First-principles data

Compound; Symmetry; System; Theory; Remark; E(+1/+2) - E_VBM [eV]; E_CBM - E(+1/+2) [eV]; E(0/+1) - E_VBM [eV]; E_CBM - E(0/+1) [eV]; E(-1/0) - E_VBM [eV]; E_CBM - E(-1/0) [eV]
6H-SZn; P63mc; Zn-on-S antisite defect, site 2b at 1/3 2/3 0.96; HSE06; further charges may be stable; 1.86; 1.53; 2.06; 1.33; 2.92; 0.47